First-principles data

Task: estimate the HSE12s result for the (101) surface of Rh5Zn (space group P4/mmm) (5.2 Å film).
Answer: calculated VBM–CBM gap 0.00 eV

Q: What does hybrid DFT (HSE06) give for the (001) monoclinic zinc molybdenum oxide surface (9.7 Å film)?
A: The calculated VBM–CBM gap is 4.68 eV.
Experiment gives bulk ZnMoO4 (wolframite, P2/c) a band gap of 3.22 eV.